First-principles data

compound & functional & remark & standard deviation across samples of the (+1/-1) charge transition level, using the most stable site for each charge state (hydride only for charge -1) [eV] & standard deviation among samples of the (+1/-1) adiabatic transition level, each charge's most stable site [eV] \\
\hline
interstitial H in amorphous InGaZnO4 of low density (4.75 g/cm³) & HSE06 (relaxed in HSE06) & a learned potential made the glass; not checked against measurements; the RPA puts such levels lower in energy & 0.14 & 0.13 \\